crystal	space group	system	theory	result
monoclinic C₄H₆Se₄	P2₁/c, #14	on the lattice of C4H6S4	r2SCAN+D3(BJ)	mean nearest-neighbour (NN) spacing 1.353 Å; mean first-shell distance ⟨R⟩ for the Se site 1.866 Å
orthorhombic InGa₄AlP₆	Pmm2, #25	+3% uniaxial strain along [001], other dimensions held	HSE06 hybrid DFT	mean nearest-neighbour (NN) spacing 2.408 Å; shortest bond length from P to its first coordination sphere 2.389 Å; first-shell P bond distance (max.) 2.542 Å
beta-gallium(II) sulfide	P6₃/mmc, #194	+4.5% shear strain between [11-20] and [1-100]	HSE06+D3	mean nearest-neighbour (NN) spacing 2.313 Å; shortest bond length from S to its first coordination sphere 2.313 Å; first-shell S bond distance (max.) 2.343 Å
orthorhombic Ta₂Mn₂Cr₃Ru	Pmmm, #47	on the lattice of Mn2V2Cr3Ru	DFT (PBEsol)	mean nearest-neighbour (NN) spacing 2.451 Å; Ta-site bond length averaged over the 14 nearest neighbours 2.650 Å